Simulation summary

r2SCAN+SOC predicts that Ir<sub>3</sub>Ge in I4/mcm (remark: doubtful: it includes the strain energy of another functional's geometry) has a ΔE<sub>f</sub> of -0.07 eV/atom.
rev-vdW-DF2 gives Se substituting for P (4-fold site) in SrRh4P3 in P4/mmm (1 in 12) an average DOS within approximately ±0.4 eV of the Fermi level of 0.391 states/eV per atom.
r2SCAN-L predicts that a neutral Pt vacancy in MoCo4Pt in F-43m (24-atom cell) (remark: doubtful) has an average DOS within approximately ±0.4 eV of the Fermi level of 1.275 states/eV per atom, a spin polarisation near the Fermi level of -45.48 %, a net magnetic moment of the simulation cell (spin only) of 20.89 Bohr magnetons and a largest single-site spin moment (m<sub>max</sub>) of 1.567 Bohr magnetons.
r2SCAN+rVV10 predicts that CuAg<sub>3</sub>Mo<sub>2</sub>Te<sub>8</sub> in F222 has a density of 6.138 g/cm3, a mean NN distance of 2.606 Å, a lattice parameter along the a axis of 11.85 Å, a lattice constant b of 12.02 Å, a unit-cell parameter c of 12.15 Å and a mean bond length at the Cu site for 6-fold coordination of 2.673 Å.
DFT (PBEsol) predicts that Mg<sub>2</sub>MnGaN<sub>4</sub> in Pmn2<sub>1</sub> has a shear modulus (VRH average) of 60.47 GPa, a VRH-averaged elastic modulus E of 159.9 GPa, a largest single-site spin moment (m<sub>max</sub>) of 1.546 Bohr magnetons, a Poisson's ratio ν<sub>H</sub> in the Hill approximation of 0.323, a longitudinal sound speed in the polycrystalline material of 7.519 km/s and a speed of sound (shear waves, polycrystal) of 3.848 km/s.
vdW-DF-C09 gives Ni<sub>5</sub>Ga<sub>6</sub>(001) in Immm (11.9-Å-thick slab) (remark: doubtful: it includes the strain energy of another functional's geometry) a surface formation energy of 1.57 J m-2.
DFT (r2SCAN) predicts that Au<sub>3</sub>Zn in Pm-3m has an average DOS within approximately ±0.4 eV of the Fermi level of 0.310 states/eV per atom.
DFT (PBEsol) predicts that Sb replacing Si (SbSi) (next to 1 Ge and 3 Si) in Si<sub>2</sub>GeSn in P2/m (sublattice concentration 1/16) has a calculated HOMO-LUMO energy gap ΔE<sub>HL</sub> of 0.000 eV.
DFT (PBEsol) predicts that Pd<sub>5</sub>Au<sub>2</sub>Sb in I4/mmm has a volume of 15.7 Å^3/atom.
DFT (PBEsol) predicts that Co replacing Fe (CoFe) in Fe<sub>2</sub>GaSi in P4/mmm (sublattice concentration 1/16) has a substitution energy E<sub>sub</sub> of -0.34 eV.
vdW-DF2 predicts that a two-dimensional (2D) nanosheet of HfPtSe<sub>3</sub>Te in Cm (1L) (remark: doubtful: it includes the strain energy of another functional's geometry) has a ΔE<sub>f</sub> of -0.56 eV/atom.
BLYP predicts that a slab model of the (001) surface of LaIrGe<sub>2</sub> (thickness ≈ 9 Å, Pt substituted for the outermost Ir) has an average DOS within approximately ±0.2 eV of the Fermi level of 0.470 states/eV per atom.